Calculated properties

According to PBE0-D3(BJ)//ωB97X-D3(BJ), electron-impact ion-pair formation from gas-phase IrH(CO)₂ giving Ir(CO)₂⁺ and H⁻ (remark: not checked against measurements; a ground state's spin is unsure) has a thermochemical threshold energy at 0 K of 10.63 eV. At the r2SCAN+rVV10 level, a short-circuited metal-ferroelectric-metal capacitor of P4mm BaTiO₃(001) with LaO-terminated LaNiO₃(001) as the metal (17 cation planes thick, ending in TiO2, cubic perovskite LaNiO3 strained to fit the film, abrupt single-domain model, at the interface that the polarization points away from) (remark: not checked against measurements) shows an areal density of contacts from the film's Ti to the electrode's La of 25.4 per nm², a shortest length of contacts from the film's Ti to the electrode's La of 3.47 Å, a mean length of contacts from the film's Ti to the electrode's La of 3.47 Å, an areal density of contacts from the film's Ba to the electrode's La of 6.4 per nm², a shortest length of contacts from the film's Ba to the electrode's La of 4.05 Å and a mean length of contacts from the film's Ba to the electrode's La of 4.05 Å. At the r2SCAN+rVV10 level, the reaction O-H* + HfCp2Me2 → O-Hf(C5H5)Me2* + CpH (HfCp2Me2 = bis(cyclopentadienyl)dimethylhafnium) at a full inhibitor layer of (dimethylamino)trimethylsilane (bound by SiMe3(NMe2) + H* → SiC3H9* + C2H7N; 2.5 per nm²) on amorphous HfO₂ with 6.7 OH/nm² (1.19 nm² cell) (remark: not checked against measurements; one patch of a glass that a learned potential made) shows a reaction energy (from the separated reactants to the adsorbed products) of 0.94 eV and a reaction energy (from the separated reactants to the separated products) of 1.24 eV. According to harmonic transition-state theory on optB88-vdW//rev-vdW-DF2, the reaction C2H6* → 2 CH3* on Mo(110) (remark: the same calculation in rev-vdW-DF2 missed its lab check on barriers; only an estimate, as no saddle converged) has a log10 of the forward rate constant in s⁻¹ (200 °C) of -2.9, a log10 of the forward rate constant in s⁻¹ (300 °C) of -0.7, a log10 of the forward rate constant in s⁻¹ (400 °C) of 0.9, a log10 of the backward rate constant in s⁻¹ (300 °C, per site at unit coverages) of -6.5 and a log10 of the reaction probability per collision from the gas (300 °C) of -12.3. At the PBE0-D3(BJ) level, the gas-phase reaction SnCl3(OSiH3) → SnCl3 + OSiH3 shows a Sn-O distance to the leaving ligand in the reactant of 1.920 Å, a total Wiberg-Mayer bond order to the leaving ligand of 0.73, a relaxed force constant of the bond that breaks of 365 N/m, a Bader charge on the leaving ligand in the reactant of -0.62 e and an electronic dissociation energy to unrelaxed fragments of 367 kJ/mol. According to PBEsol, random vacancies on the Ta sublattice of hexagonal TaN [P6̄m2] (2.9 per 100 lattice sites, or 6% of the Ta sites) has a density of states at the Fermi level of 0.17 states/(eV atom). According to rev-vdW-DF2 on r2SCAN+rVV10 geometries, the reaction Si-O + H2 → Si-H + H-O of one molecule with one Si-O bond in phosphosilicate glass (PSG) with P:Si = 1:8 (Si₃₂P₄O₇₄ model) (at one 1.62 Å bond picked as typical, with the attacked Si bonded to 4 O, and the leaving O to 2 Si at an angle of 148° to the bond) (remark: the same calculation in r2SCAN+rVV10 missed its lab check on reaction energies; the glass is a bond-switching model) has a reaction energy (from the free gas and the empty glass, negative if favourable) of 1.37 eV. According to ωB97X-D3(BJ), gaseous ScF3⁺ (doublet, cation of: scandium trifluoride) has a shortest Sc-F distance (center to ligand) of 1.757 Å, a longest Sc-F distance (center to ligand) of 1.937 Å, a smallest F-Sc-F angle of 61 degrees and a largest F-Sc-F angle of 119 degrees. At the optB88-vdW//r2SCAN+rVV10 level, the reaction [C6H6N]* + Mo(NMe2)4 → NMe2* + [C6H6N]Mo(NMe2)3 (Mo(NMe2)4 = tetrakis(dimethylamido)molybdenum) at a full inhibitor layer of aniline (bound by aniline → C6H6N* + ½ H2; 4.5 per nm²) on bare (100) face of TiN (1.78 nm² cell) (remark: not checked against measurements; from a constrained structure, not a true saddle) shows a transition-state energy (relative to the separated reactants) of 3.65 eV. According to r2SCAN-D4//ωB97X-D3(BJ), gaseous HfF3Cl (name: chlorotrifluorohafnium) (remark: not checked against measurements) has a vertical ionization energy of 12.42 eV, an adiabatic ionization energy of 12.04 eV, an adiabatic electron affinity of 0.65 eV and an anion vertical detachment energy of 2.33 eV. At the ωB97M-V//ωB97X-D3(BJ) level, gaseous MoOCl(NEt2)⁻ (anion of: chloro(diethylamido)oxomolybdenum) shows a ground-state spin multiplicity of 2. According to harmonic transition-state theory on rev-vdW-DF2, the loss of one H atom from adsorbed CCHCH₂CCCH₂CHC to the Rh(211) surface, leaving CCHCH₂CCCHCHC* and H* (remark: this method missed its lab check on barriers) has a log10 of the forward rate constant in s⁻¹ (200 °C) of 8.4, a log10 of the forward rate constant in s⁻¹ (300 °C) of 9.3, a log10 of the forward rate constant in s⁻¹ (400 °C) of 9.9 and a log10 of the backward rate constant in s⁻¹ (300 °C, per site at unit coverages) of 3.7. According to r2SCAN, t-phase (P42/nmc) ZrO₂ with La and Al dopants on 3.12% and 3.12% of the cation sites and compensating vacancies on 1.56% of the O sublattice (stress-free, one quasi-random Zr30LaAlO63 cell) (remark: the same calculation in r2SCAN+rVV10 missed its lab check; the tetragonal cell is distorted, and is tetragonal only on average) has a mean static permittivity (at fixed strain) of 43.5, a lowest principal static permittivity (at fixed strain) of 20.3, a middle principal static permittivity (at fixed strain) of 47.5 and a highest principal static permittivity (at fixed strain) of 62.7. At the scalar-relativistic PBE0 level, an isolated pair of neutral Be and Al atoms (lowest electronic state found, spin-unrestricted) (remark: unlike r2SCAN's) shows a net number of unpaired spins (0.8 Å apart) of 1 and a net number of unpaired spins (0.9 Å apart) of 1. According to rev-vdW-DF2//r2SCAN+rVV10, the etch step (*Si)(*SiF)SiF2 + H(g) → (*Si)SiHF2 + *SiF• (H• breaking the Si-Si chain bond; once the site has reacted with 1 F2) on (110)-oriented silicon in which every top surface atom carries one F atom (1.25 nm² cell) (remark: not checked against measurements) has a reaction energy (from the separated reactants to the product) of -1.35 eV. At the HSE06 on r2SCAN geometries level, a Ga atom (bonded to 4 O; 3.51 Å from the defect) at an O vacancy (charge +2; the missing O was bonded to 4 Ga; nearest metals Ga at 1.9 Å, Ga at 2.1 Å, Ga at 2.4 Å, Ga at 2.6 Å and Ga at 3.1 Å) in amorphous Ga2O3 (remark: such values missed their lab check; a learned potential made the glass) shows a quadrupole coupling C_Q of ⁷¹Ga of -16.3 MHz.